Simulation summary

According to HSE06 hybrid DFT, B5O6Br3 [R-3c, rhombohedral] has a computed band gap of 4.85 eV. At the HSE06 hybrid DFT level, Cu2SiSe3 [Cc] shows a computed Eg^dir of 1.42 eV and a computed Eg^SOC of 1.38 eV. According to r2SCAN+rVV10, LiBeB5As [P21/c] has a computed band gap of 2.00 eV. At the r2SCAN+rVV10 level, Ag_{i} in Mg16GeTe18 [P3, trigonal] (remark: in a cell of 35 atoms, may include the filling of a band) shows a binding energy (BE) of one additional Ag atom of 0.05 eV. According to r2SCAN meta-GGA, ScHf5Pd16Si7 [Pmm2] has an enthalpy of formation of -0.82 eV/atom. At the r2SCAN+rVV10 level, Rb4Bi2Si2O13C2 [C2, monoclinic] shows an enthalpy of formation of -2.11 eV/atom. According to r2SCAN meta-GGA, In2Hf2ScN2 [R-3m, rhombohedral] has a cell volume per atom of 16.3 A^3/atom. At the r2SCAN meta-GGA level, TaAsO4 [P21/c] shows a cell volume per atom of 13.4 A^3/atom.